DFT results

Formula & Space group & Case & Functional & Remark & Result \\
\hline
CrZrTaC3 & Imm2 & (010) surface, 6.7 Å film & HSE06 & - & near-Fermi-level density of states (DOS, window half-width ≈ 0.2 eV) 0.184 states/eV per atom; degree of spin polarisation around E_F 26.48 %; maximum atom-resolved spin moment 2.600 μ_B \\
RuB₂ (100) & No. 59 & 8.6 Å thin film & r²SCAN+rVV10 & - & near-Fermi-level density of states (DOS, window half-width ≈ 0.2 eV) 0.272 states/eV per atom \\
RuPt₂Au (11-20) & No. 166 & 5.5 Å thin film & PBEsol & - & near-Fermi-level density of states (DOS, window half-width ≈ 0.2 eV) 1.325 states/eV per atom \\
La₂NiCuGe₂ (11-20) & No. 187 & 4.2 Å thin film & r2SCAN & - & near-Fermi-level density of states (DOS, window half-width ≈ 0.2 eV) 0.932 states/eV per atom \\
HfPdZn₄ & No. 123 & - & PBEsol & - & near-Fermi-level density of states (DOS, window half-width ≈ 0.2 eV) 0.450 states/eV per atom \\
Hf₄TiN₅ (001) & No. 87 & 4.5 Å thin film & HSE06 & - & near-Fermi-level density of states (DOS, window half-width ≈ 0.2 eV) 0.446 states/eV per atom \\
Sc₂ZnN (001) & No. 63 & 6.6 Å thin film & PBEsol & - & near-Fermi-level density of states (DOS, window half-width ≈ 0.2 eV) 0.871 states/eV per atom \\
WMo₂AlN₄ & No. 156 & - & PBEsol & - & near-Fermi-level density of states (DOS, window half-width ≈ 0.2 eV) 0.603 states/eV per atom \\
In₄AsSb₃ (010) & No. 12 & 6.2 Å thin film & r2SCAN & doubtful & near-Fermi-level density of states (DOS, window half-width ≈ 0.2 eV) 0.528 states/eV per atom \\
Y2Sb & P4/nmm & (100) surface, 11.0 Å film & PBEsol & - & near-Fermi-level density of states (DOS, window half-width ≈ 0.2 eV) 1.127 states/eV per atom \\
PdAu₂Al₆ & No. 71 & - & MS0 & - & near-Fermi-level density of states (DOS, window half-width ≈ 0.2 eV) 0.311 states/eV per atom \\
SnTiNb₂S₈ & No. 8 & 2D sheet, number of layers: 2 & optPBE-vdW & - & near-Fermi-level density of states (DOS, window half-width ≈ 0.2 eV) 0.415 states/eV per atom \\
Pd₂AgSb (110) & No. 225 & 9.1 Å thin film & r2SCAN & doubtful & near-Fermi-level density of states (DOS, window half-width ≈ 0.2 eV) 0.452 states/eV per atom \\
Hf₂GaN (11-20) & No. 166 & 6.4 Å thin film & r2SCAN & - & near-Fermi-level density of states (DOS, window half-width ≈ 0.2 eV) 0.531 states/eV per atom \\
Ta5Co & Cmmm & - & N12 & - & near-Fermi-level density of states (DOS, window half-width ≈ 0.2 eV) 0.963 states/eV per atom \\
LaZn₄ (110) & No. 63 & 5.3 Å thin film & HISS & doubtful & near-Fermi-level density of states (DOS, window half-width ≈ 0.2 eV) 0.419 states/eV per atom \\
Hf₈Si (100) & No. 139 & 18.6 Å thin film & LDA & - & near-Fermi-level density of states (DOS, window half-width ≈ 0.2 eV) 0.984 states/eV per atom \\
Ti₅ZnGa₂ & No. 139 & - & PBEsol & - & near-Fermi-level density of states (DOS, window half-width ≈ 0.2 eV) 0.930 states/eV per atom; G_H 63.01 GPa; E_VRH 161.6 GPa; second-order elastic constant C11 187.5 GPa; second-order elastic constant C12 83.33 GPa; second-order elastic constant C13 100.9 GPa \\
YGeS & No. 139 & - & LDA & - & near-Fermi-level density of states (DOS, window half-width ≈ 0.2 eV) 0.345 states/eV per atom \\
VCoAs (001) & No. 62 & 10.3 Å thin film & PBEsol+SOC & - & near-Fermi-level density of states (DOS, window half-width ≈ 0.2 eV) 0.915 states/eV per atom; maximum atom-resolved spin moment 1.171 μ_B; magnitude of the largest atomic orbital magnetic moment 0.013 μ_B \\
Hf2C & R-3m & (10-11) surface, 11.1 Å film & r2SCAN & - & near-Fermi-level density of states (DOS, window half-width ≈ 0.2 eV) 0.588 states/eV per atom \\
Ti₅Ru₆As & - & (001)-oriented film, thickness ≈ 13 Å, indices referred to the ordered cell, Hf substituted for the outermost Ti & HSE06 & - & near-Fermi-level density of states (DOS, window half-width ≈ 0.2 eV) 0.385 states/eV per atom \\
NbPd₇ (100) & No. 139 & 3.9 Å thin film & PBEsol & - & near-Fermi-level density of states (DOS, window half-width ≈ 0.2 eV) 0.691 states/eV per atom \\
Ir2Cu3Al3 & P3m1 & - & BEEF-vdW & - & near-Fermi-level density of states (DOS, window half-width ≈ 0.2 eV) 0.332 states/eV per atom \\
V2MnPd6 & C2/m & - & LDA (VWN) & - & near-Fermi-level density of states (DOS, window half-width ≈ 0.2 eV) 0.958 states/eV per atom; degree of spin polarisation around E_F -17.42 %; maximum atom-resolved spin moment 3.559 μ_B \\
HfAg (001) & No. 129 & 13.1 Å thin film & rev-vdW-DF2 & - & near-Fermi-level density of states (DOS, window half-width ≈ 0.2 eV) 0.959 states/eV per atom \\
Ca₃Mg₃In₂Ga & - & (10-10)-oriented film, film thickness ~14 Å, plane indexed on the ordered lattice & HSE06 & doubtful & near-Fermi-level density of states (DOS, window half-width ≈ 0.2 eV) 0.438 states/eV per atom \\
Sc₃RhAl₃Sn₂ (10-10) & No. 189 & 6.0 Å thin film & r²SCAN+D3(BJ)+SOC & - & near-Fermi-level density of states (DOS, window half-width ≈ 0.2 eV) 0.587 states/eV per atom \\
L12 Ni₃Fe (311) & No. 221 & 6.3 Å thin film & LDA & - & near-Fermi-level density of states (DOS, window half-width ≈ 0.2 eV) 1.093 states/eV per atom; degree of spin polarisation around E_F -65.81 %; maximum atom-resolved spin moment 3.086 μ_B \\
HgBiAs & No. 156 & - & r²SCAN+SOC & - & near-Fermi-level density of states (DOS, window half-width ≈ 0.2 eV) 0.260 states/eV per atom; average v_F 6.197 10⁵ m/s \\
Co₂AlSi & - & (110)-oriented film, thickness ≈ 8 Å, indices referred to the ordered cell, Ga substituted for the outermost Al & PBEsol & - & near-Fermi-level density of states (DOS, window half-width ≈ 0.2 eV) 0.690 states/eV per atom; degree of spin polarisation around E_F -30.39 %; maximum atom-resolved spin moment 0.498 μ_B \\
Mg₇Sn & No. 139 & - & BEEF-vdW & - & near-Fermi-level density of states (DOS, window half-width ≈ 0.2 eV) 0.373 states/eV per atom \\